DFT results

CdInCl3 (Pnma) was studied in r2SCAN+rVV10, where its occupied Cl 3p band center relative to the valence band maximum equals -3.08 eV.
Ba₂NpRb₃S₆ (C2/m, No. 12) was studied in r2SCAN+rVV10, where its occupied Np 5f band center relative to the valence band maximum equals -1.03 eV, its S 3p PDOS per atom integrated over occupied states equals 5.0 and its occupied S 3p band center relative to the valence band maximum equals -1.53 eV.
Within r2SCAN+rVV10, B₂Cl₈CsRb (P3̄, No. 147) is found to have an occupied Cl 3p band center relative to the valence band maximum of -1.47 eV.
Within r2SCAN+rVV10, TlCdSnCl5 (C2/c) is found to have an occupied Sn 5s band center relative to the valence band maximum of -4.54 eV, a Sn 5p PDOS per atom integrated over occupied states of 1.3, a Cl 3p PDOS per atom integrated over occupied states of 5.5 and an occupied Cl 3p band center relative to the valence band maximum of -2.73 eV.
Within r2SCAN+U+rVV10, Br₆Fe₂Tl (C2, No. 5) is found to have an occupied Br 4p band center relative to the valence band maximum of -2.07 eV.
Within r2SCAN+rVV10, CeCsCuI₆ (C2, No. 5) is found to have an occupied Cu 3d band center relative to the valence band maximum of -1.29 eV, an I 5p PDOS per atom integrated over occupied states of 5.3 and an occupied I 5p band center relative to the valence band maximum of -1.88 eV.
Within r2SCAN+rVV10, chromium germanium telluride (R3̄, No. 148) is found to have an occupied Te 5s band center relative to the valence band maximum of -10.97 eV, a Te 5p PDOS per atom integrated over occupied states of 4.3 and an occupied Te 5p band center relative to the valence band maximum of -2.54 eV.
Within r2SCAN+rVV10, HfSe2IBr (P-1) is found to have an occupied Br 4p band center relative to the valence band maximum of -3.06 eV.
Within r2SCAN+rVV10, AgNa₃Np₂Te₆ (C2/m, No. 12) is found to have an occupied Te 5s band center relative to the valence band maximum of -10.24 eV, a Te 5p PDOS per atom integrated over occupied states of 4.6 and an occupied Te 5p band center relative to the valence band maximum of -1.80 eV.
Rb2Cr2US6 (C2/m) was studied in r2SCAN+rVV10, where its occupied U 5f band center relative to the valence band maximum equals -0.83 eV, its S 3p PDOS per atom integrated over occupied states equals 4.7 and its occupied S 3p band center relative to the valence band maximum equals -3.25 eV.
AsKS₄Yb (P2₁/m, No. 11) was studied in r2SCAN+rVV10, where its occupied As 4s band center relative to the valence band maximum equals -9.80 eV, its As 4p PDOS per atom integrated over occupied states equals 2.7, its S 3p PDOS per atom integrated over occupied states equals 4.6 and its occupied S 3p band center relative to the valence band maximum equals -3.95 eV.
AcK₃Sb₂Se₆ (C2/m, No. 12) was studied in r2SCAN+rVV10, where its occupied Sb 5s band center relative to the valence band maximum equals -7.67 eV, its Sb 5p PDOS per atom integrated over occupied states equals 2.3, its Se 4p PDOS per atom integrated over occupied states equals 4.8 and its occupied Se 4p band center relative to the valence band maximum equals -1.76 eV.
stannite copper magnesium tin selenide was studied in r2SCAN, where its occupied Se 4p band center relative to the valence band maximum equals -3.57 eV.
chalcopyrite copper indium telluride was studied in r2SCAN+rVV10, where its occupied Te 5s band center relative to the valence band maximum equals -11.73 eV, its Te 5p PDOS per atom integrated over occupied states equals 4.5 and its occupied Te 5p band center relative to the valence band maximum equals -3.29 eV.
Cl₉Nb₃Tl₂ (C2/m, No. 12) was studied in r2SCAN+rVV10, where its occupied Cl 3p band center relative to the valence band maximum equals -4.40 eV.
Br₄CsTlZn (P2₁/m, No. 11) was studied in r2SCAN+rVV10, where its occupied Zn 3d band center relative to the valence band maximum equals -5.67 eV, its Br 4p PDOS per atom integrated over occupied states equals 5.6 and its occupied Br 4p band center relative to the valence band maximum equals -1.49 eV.
HgMgS₄Sn (Imma, No. 74) was studied in r2SCAN, where its occupied S 3p band center relative to the valence band maximum equals -1.98 eV.
Br₅LaNaRb (C2/c, No. 15) was studied in r2SCAN+rVV10, where its occupied Br 4p band center relative to the valence band maximum equals -0.94 eV.
TlPd2S3 (R-3m) was studied in r2SCAN, where its occupied S 3p band center relative to the valence band maximum equals -2.89 eV.
Within r2SCAN+rVV10, BaInLiSb₂ (I4̄m2, No. 119) is found to have an occupied Sb 5s band center relative to the valence band maximum of -9.17 eV, a Sb 5p PDOS per atom integrated over occupied states of 4.2 and an occupied Sb 5p band center relative to the valence band maximum of -2.36 eV.
Within r2SCAN, AsAtLi₆S₅ (P1, No. 1) is found to have an occupied At 6p band center relative to the valence band maximum of -0.77 eV.
Within r2SCAN+rVV10, BrCl₂Cu₂Tl (P2₁/m, No. 11) is found to have an occupied Br 4p band center relative to the valence band maximum of -4.01 eV, a Cl 3p PDOS per atom integrated over occupied states of 5.5 and an occupied Cl 3p band center relative to the valence band maximum of -3.68 eV.
BiGaHK (P3m1, No. 156) was studied in r2SCAN+rVV10, where its occupied Bi 6s band center relative to the valence band maximum equals -10.52 eV, its Bi 6p PDOS per atom integrated over occupied states equals 3.6, its occupied Bi 6p band center relative to the valence band maximum equals -1.89 eV, its H 1s PDOS per atom integrated over occupied states equals 1.2 and its occupied H 1s band center relative to the valence band maximum equals -4.57 eV.
Within r2SCAN+rVV10, Br₃CsHgPb (C2/m, No. 12) is found to have an occupied Hg 5d band center relative to the valence band maximum of -4.93 eV, a Br 4p PDOS per atom integrated over occupied states of 5.5 and an occupied Br 4p band center relative to the valence band maximum of -1.95 eV.
Ag₂CdSeSiTe₃ (Cm, No. 8) was studied in r2SCAN+rVV10, where its occupied Te 5s band center relative to the valence band maximum equals -11.35 eV, its Te 5p PDOS per atom integrated over occupied states equals 4.6, its occupied Te 5p band center relative to the valence band maximum equals -2.73 eV, its Se 4p PDOS per atom integrated over occupied states equals 4.8 and its occupied Se 4p band center relative to the valence band maximum equals -3.32 eV.
Cl₆FeU (C2/m, No. 12) was studied in r2SCAN+U+rVV10, where its occupied Cl 3p band center relative to the valence band maximum equals -3.16 eV.
CeKTe₄ (P4/nbm, No. 125) was studied in r2SCAN+rVV10, where its occupied Te 5s band center relative to the valence band maximum equals -11.03 eV, its Te 5p PDOS per atom integrated over occupied states equals 4.4 and its occupied Te 5p band center relative to the valence band maximum equals -2.57 eV.
Within r2SCAN+rVV10, CsTe₃YZn (Cmcm, No. 63) is found to have an occupied Te 5s band center relative to the valence band maximum of -10.60 eV, a Te 5p PDOS per atom integrated over occupied states of 4.9 and an occupied Te 5p band center relative to the valence band maximum of -1.91 eV.
K3Al2Bi3 (Cmcm) was studied in r2SCAN+rVV10, where its occupied Bi 6p band center relative to the valence band maximum equals -1.87 eV.
Cl₆LiPbV (P312, No. 149) was studied in r2SCAN+U, where its occupied Cl 3p band center relative to the valence band maximum equals -2.25 eV.
Within r2SCAN, Cu₃SSe₃Ta (R3m, No. 160) is found to have an occupied S 3p band center relative to the valence band maximum of -3.88 eV.
C8H24Cl2S2Sb2Sn (P21/c) was studied in r2SCAN+rVV10, where its occupied Sb 5s band center relative to the valence band maximum equals -9.86 eV, its Sb 5p PDOS per atom integrated over occupied states equals 2.3, its H 1s PDOS per atom integrated over occupied states equals 0.6, its occupied H 1s band center relative to the valence band maximum equals -4.99 eV, its S 3p PDOS per atom integrated over occupied states equals 4.7 and its occupied S 3p band center relative to the valence band maximum equals -1.27 eV.